First-principles data

When CuNi4Zr in F-43m is calculated with LDA, the density of states within about 0.4 eV of the Fermi level is 0.718 states/eV per atom.
When Cr2HfZrN4 in R3m is calculated with GGA-PBEsol, the density of states within about 0.4 eV of the Fermi level is 0.424 states/eV per atom, the spin polarisation near the Fermi level is 19.89 % and the largest spin moment on one atom is 2.144 μB.